Relaxed structures from a DFT study of these cases:
- a 2-atom Ta cluster on bare RuAl(110)
- a single Ta adatom on bare RuAl(110)
- a 3-atom Ta cluster on bare RuAl(110)
- a 4-atom Ta cluster on bare RuAl(110)
- a 5-atom Ta cluster on bare RuAl(110)
- a 6-atom Ta cluster on bare RuAl(110)

They can include metastable forms and reference structures, such as a clean host or a free molecule. Learned potentials proposed many of the starting structures, and made any amorphous part.

A slab (Al32Ru32Ta6), relaxed in RPBE with the first 32 atoms held:
70
Lattice="11.9071 0 0 -5.9535 8.4196 0 0 0 24.8" pbc="T T F"
Al 1.488 0 2
Al 4.465 0 2
Al 7.442 0 2
Al 10.419 0 2
Ru 0 2.105 2
Ru 2.977 2.105 2
Ru 5.954 2.105 2
Ru 8.93 2.105 2
Al -1.488 4.21 2
Al 1.488 4.21 2
Al 4.465 4.21 2
Al 7.442 4.21 2
Ru -2.977 6.315 2
Ru 0 6.315 2
Ru 2.977 6.315 2
Ru 5.954 6.315 2
Ru 0 0 4.105
Ru 2.977 0 4.105
Ru 5.954 0 4.105
Ru 8.93 0 4.105
Al -1.488 2.105 4.105
Al 1.488 2.105 4.105
Al 4.465 2.105 4.105
Al 7.442 2.105 4.105
Ru -2.977 4.21 4.105
Ru 0 4.21 4.105
Ru 2.977 4.21 4.105
Ru 5.954 4.21 4.105
Al -4.465 6.315 4.105
Al -1.488 6.315 4.105
Al 1.488 6.315 4.105
Al 4.465 6.315 4.105
Al 4.454 0.004 6.248
Ru -0.025 2.099 6.228
Ru 5.966 2.112 6.245
Al -1.501 4.219 6.184
Al 1.447 4.206 6.204
Al 4.479 4.22 6.203
Al 7.457 4.215 6.25
Al 1.481 8.411 6.239
Al 4.51 8.388 6.191
Ru 2.964 2.123 6.25
Ru 8.945 2.1 6.265
Ru -2.977 6.319 6.286
Ru -0.01 6.332 6.296
Ru 2.956 6.284 6.318
Ru 5.984 6.284 6.301
Al -4.46 8.416 6.28
Al 1.374 2.054 8.276
Al 7.468 2.099 8.271
Al 4.475 2.154 8.25
Ru -0.077 4.217 8.418
Al 1.456 6.333 8.441
Al 4.486 6.317 8.39
Ru 3.066 8.416 8.385
Ru 5.943 8.401 8.421
Al 10.416 2.106 8.455
Ru -2.956 4.22 8.488
Ru 2.899 4.212 8.468
Al -4.412 6.383 8.476
Al -1.498 6.364 8.479
Ru 5.985 0.026 8.575
Ru 3.035 0.114 8.588
Ru 5.979 4.231 8.619
Ta 7.779 0.267 10.338
Ta 1.262 3.887 10.36
Ta 2.859 1.72 10.535
Ta 7.633 3.71 10.462
Ta 4.283 4.125 10.55
Ta 5.733 1.878 10.669

A slab (Al32Ru32Ta6, net moment 4.2 μB), relaxed in r2SCAN+rVV10 with the first 32 atoms held:
70
Lattice="11.9071 0 0 -5.9535 8.4196 0 0 0 24.8" pbc="T T F"
Al 1.488 0 2
Al 4.465 0 2
Al 7.442 0 2
Al 10.419 0 2
Ru 0 2.105 2
Ru 2.977 2.105 2
Ru 5.954 2.105 2
Ru 8.93 2.105 2
Al -1.488 4.21 2
Al 1.488 4.21 2
Al 4.465 4.21 2
Al 7.442 4.21 2
Ru -2.977 6.315 2
Ru 0 6.315 2
Ru 2.977 6.315 2
Ru 5.954 6.315 2
Ru 0 0 4.105
Ru 2.977 0 4.105
Ru 5.954 0 4.105
Ru 8.93 0 4.105
Al -1.488 2.105 4.105
Al 1.488 2.105 4.105
Al 4.465 2.105 4.105
Al 7.442 2.105 4.105
Ru -2.977 4.21 4.105
Ru 0 4.21 4.105
Ru 2.977 4.21 4.105
Ru 5.954 4.21 4.105
Al -4.465 6.315 4.105
Al -1.488 6.315 4.105
Al 1.488 6.315 4.105
Al 4.465 6.315 4.105
Al 1.509 0.029 6.172
Al 7.433 0.007 6.194
Al 10.382 0.006 6.161
Ru -0.015 2.116 6.231
Ru 3.003 2.082 6.234
Ru 5.939 2.095 6.231
Ru 8.957 2.128 6.234
Al -1.47 4.235 6.196
Al 1.48 4.203 6.194
Al 4.428 4.204 6.16
Al 7.463 4.181 6.173
Ru 0.026 6.315 6.151
Ru 2.95 6.315 6.164
Ru 5.99 6.315 6.208
Al -1.469 8.395 6.195
Ru -3.024 6.315 6.262
Al 4.426 6.315 8.052
Al -1.339 6.316 8.163
Ru -0.031 0.124 8.319
Al 7.485 2.013 8.265
Al 1.531 2.197 8.266
Ru 5.921 4.086 8.318
Ru 0.019 4.227 8.323
Al 1.5 6.315 8.319
Ru 0.02 8.403 8.323
Al 4.399 2.022 8.376
Al 10.353 2.189 8.377
Ru 2.984 4.229 8.378
Al 7.196 6.315 8.42
Ru 2.985 8.4 8.379
Ru -2.99 4.331 8.464
Ru -2.989 8.3 8.461
Ta 1.455 0.132 10.317
Ta 7.402 4.072 10.318
Ta 4.611 4.915 10.256
Ta 4.613 7.714 10.255
Ta -2.851 6.31 10.418
Ta 6.634 6.313 11.564

A slab (Al32Ru32Ta6), relaxed in RPBE with the first 32 atoms held:
70
Lattice="11.9071 0 0 -5.9535 8.4196 0 0 0 24.8" pbc="T T F"
Al 1.488 0 2
Al 4.465 0 2
Al 7.442 0 2
Al 10.419 0 2
Ru 0 2.105 2
Ru 2.977 2.105 2
Ru 5.954 2.105 2
Ru 8.93 2.105 2
Al -1.488 4.21 2
Al 1.488 4.21 2
Al 4.465 4.21 2
Al 7.442 4.21 2
Ru -2.977 6.315 2
Ru 0 6.315 2
Ru 2.977 6.315 2
Ru 5.954 6.315 2
Ru 0 0 4.105
Ru 2.977 0 4.105
Ru 5.954 0 4.105
Ru 8.93 0 4.105
Al -1.488 2.105 4.105
Al 1.488 2.105 4.105
Al 4.465 2.105 4.105
Al 7.442 2.105 4.105
Ru -2.977 4.21 4.105
Ru 0 4.21 4.105
Ru 2.977 4.21 4.105
Ru 5.954 4.21 4.105
Al -4.465 6.315 4.105
Al -1.488 6.315 4.105
Al 1.488 6.315 4.105
Al 4.465 6.315 4.105
Al 1.505 0.027 6.234
Al 7.435 0.009 6.245
Al 10.39 0.002 6.221
Al -1.475 4.234 6.248
Al 1.481 4.2 6.244
Al 4.437 4.208 6.221
Al 7.458 4.183 6.234
Ru 0.022 6.315 6.207
Ru 2.952 6.315 6.222
Al -1.475 8.396 6.248
Ru -0.016 2.109 6.272
Ru 3.003 2.086 6.28
Ru 5.938 2.1 6.271
Ru 8.956 2.124 6.28
Ru -3.018 6.315 6.305
Ru 5.992 6.315 6.258
Al 4.441 6.315 8.168
Al -1.367 6.315 8.289
Ru -0.027 0.118 8.432
Al 7.482 2.029 8.361
Al 1.528 2.181 8.361
Ru 5.927 4.092 8.431
Ru 0.016 4.219 8.41
Al 1.491 6.315 8.445
Ru 0.017 8.411 8.41
Al 4.401 2.032 8.486
Al 10.354 2.178 8.486
Ru 2.978 4.229 8.488
Al 7.226 6.315 8.532
Ru 2.978 8.401 8.488
Ru -2.989 4.311 8.564
Ru -2.989 8.319 8.564
Ta 4.593 4.907 10.418
Ta 4.592 7.72 10.418
Ta 1.465 0.144 10.478
Ta 7.417 4.065 10.479
Ta -2.868 6.313 10.637
Ta 6.6 6.315 11.766
